Calculated properties

HSE06 (partly with r2SCAN force constants) + T-matrix and Boltzmann transport run on zinc-blende AlAs (F-43m), interstitial Zn, charge +2, no free-carrier scattering, 1e20 defects/cm³ (remark: the same calculation in r2SCAN missed its lab check on dopants that give free carriers; the defect's scattering is probably a little low) finished: κ_lat at room temperature with defect-induced IFC changes alone (defect mass set to zero) = 53.5 W m-1 K-1
HSE06 (partly with r2SCAN force constants) + Boltzmann transport (3- and 4-phonon and isotope scattering) run on wurtzite beryllia (P63mc) (remark: not checked against measurements) finished: κ_L (⊥ c, 300 K) = 380 W m-1 K-1, c-axis lattice thermal conductivity κ_L at room temperature = 387 W m-1 K-1 [observed: thermal conductivity 270 W/(m K) (ceramic, 323 K, 99.5% BeO)]
PBEsol (partly with r2SCAN force constants) + T-matrix and Boltzmann transport run on wurtzite aluminium nitride, Pd incorporated on the Al sublattice, neutral charge state, spin moment 3 μ_B, defect density 1×10²⁰ cm⁻³, orientationally averaged (remark: the same calculation in r2SCAN missed its lab check; leaves out scattering by the defect's spin or reorientation) finished: κ_L (300 K, defect mass perturbation only) = 136 W m-1 K-1, κ_lat at room temperature with the defect modeled as a pure force-constant perturbation = 174 W m-1 K-1
r2SCAN + T-matrix and Boltzmann transport run on 3C-SiC (F-43m), Sc on C's site, charge +1, Sc relaxed off the site, like an interstitial beside a vacancy, no free-carrier scattering (remark: this method missed its lab check on dopants that give free carriers; the defect's scattering is probably a little low; may not be converged in the phonon mesh; rough, as it's largely extrapolated to long waves) finished: phonon thermal conductivity at room temperature and a defect density of 1 × 10²¹ cm⁻³ = 79.7 W m-1 K-1
PBEsol (partly with r2SCAN force constants) + T-matrix and Boltzmann transport run on wurtzite zinc(II) oxide (P63mc), Sb incorporated on the Zn sublattice, q = +3, without phonon-carrier scattering, orientational average (remark: the same calculation in r2SCAN missed its lab check on dopants that give free carriers; the defect's scattering is probably a little low; the change in the bonds probably reaches beyond the atoms calculated) finished: k_L (300 K, defect conc. 1e17 cm⁻³) = 46.3 W m-1 K-1, lattice thermal conductivity at room temperature for a defect concentration of 1 × 10¹⁸ cm⁻³ = 45.3 W m-1 K-1, κ_L at room temperature with 1 × 10¹⁹ defects/cm³ = 39.5 W m-1 K-1, phonon thermal conductivity at room temperature and a defect density of 1 × 10²⁰ cm⁻³ = 22.6 W m-1 K-1, phonon thermal conductivity at room temperature and a defect density of 1 × 10²¹ cm⁻³ = 7.95 W m-1 K-1
r2SCAN + T-matrix and Boltzmann transport run on cubic diamond (carbon), substitutional Sc, 1×10²⁰ cm⁻³ of defects in the -1 charge state, neglecting phonon-carrier scattering (remark: this method missed its lab check on dopants that give free carriers; may not be converged in the phonon mesh) finished: lattice contribution to thermal conductivity at room temperature including boundary scattering with L_b = 20 nm = 59.7 W m-1 K-1, lattice contribution to thermal conductivity at room temperature including boundary scattering with L_b = 100 nm = 152 W m-1 K-1, lattice contribution to thermal conductivity at room temperature including boundary scattering with L_b = 1000 nm = 272 W m-1 K-1
PBEsol (partly with r2SCAN force constants) + T-matrix and Boltzmann transport run on corundum-type gallia, F incorporated on the O sublattice, +1 charge state, 1 × 10²⁰ defects per cm³, excluding scattering by free carriers, isotropic average (remark: the same calculation in r2SCAN missed its lab check on dopants that give free carriers) finished: κ_L (300 K, defect mass perturbation only) = 15.2 W m-1 K-1
r2SCAN + T-matrix and Boltzmann transport run on zinc-blende indium(III) phosphide (F-43m), Mg incorporated on the In sublattice, charge state -1, free-carrier scattering neglected (remark: this method missed its lab check on dopants that give free carriers; the defect's scattering is probably a little low; the change in the bonds probably reaches beyond the atoms calculated) finished: k_L (300 K, defect conc. 1e17 cm⁻³) = 64.1 W m-1 K-1, lattice thermal conductivity at room temperature for a defect concentration of 1 × 10¹⁸ cm⁻³ = 63.1 W m-1 K-1, κ_L at room temperature with 1 × 10¹⁹ defects/cm³ = 55.8 W m-1 K-1, phonon thermal conductivity at room temperature and a defect density of 1 × 10²⁰ cm⁻³ = 32.1 W m-1 K-1, phonon thermal conductivity at room temperature and a defect density of 1 × 10²¹ cm⁻³ = 12.9 W m-1 K-1
r2SCAN + T-matrix and Boltzmann transport run on alpha-Al2O3 (R-3c), Ni on Al's site, charge -1, 2 unpaired electrons, no free-carrier scattering, 1e20 defects/cm³ (remark: this method missed its lab check on dopants that give free carriers; the defect's scattering is probably a little low; leaves out scattering by the defect's spin or reorientation) finished: κ_L (⊥ c, 300 K) = 33.5 W m-1 K-1, c-axis lattice thermal conductivity κ_L at room temperature = 34.3 W m-1 K-1
PBEsol (partly with r2SCAN force constants) + T-matrix and Boltzmann transport run on IGZO (R3m), La incorporated on the Zn sublattice, ordered host, defect charge +1, carrier scattering of phonons omitted, direction-averaged (remark: the same calculation in r2SCAN missed its lab check on dopants that give free carriers; the defect's scattering is probably a little low; the real, disordered material conducts heat much less well) finished: k_L (300 K, defect conc. 1e17 cm⁻³) = 23.2 W m-1 K-1, lattice thermal conductivity at room temperature for a defect concentration of 1 × 10¹⁸ cm⁻³ = 22.8 W m-1 K-1, κ_L at room temperature with 1 × 10¹⁹ defects/cm³ = 20.4 W m-1 K-1, phonon thermal conductivity at room temperature and a defect density of 1 × 10²⁰ cm⁻³ = 14.0 W m-1 K-1, phonon thermal conductivity at room temperature and a defect density of 1 × 10²¹ cm⁻³ = 6.70 W m-1 K-1
r2SCAN + T-matrix and Boltzmann transport run on bixbyite indium sesquioxide, Au incorporated on the In sublattice, In(S6) site, q = +2, without phonon-carrier scattering (remark: this method missed its lab check on dopants that give free carriers; the defect's scattering is probably a little low) finished: k_L (300 K, defect conc. 1e17 cm⁻³) = 13.4 W m-1 K-1, lattice thermal conductivity at room temperature for a defect concentration of 1 × 10¹⁸ cm⁻³ = 13.4 W m-1 K-1, κ_L at room temperature with 1 × 10¹⁹ defects/cm³ = 13.3 W m-1 K-1, phonon thermal conductivity at room temperature and a defect density of 1 × 10²⁰ cm⁻³ = 12.2 W m-1 K-1, phonon thermal conductivity at room temperature and a defect density of 1 × 10²¹ cm⁻³ = 7.95 W m-1 K-1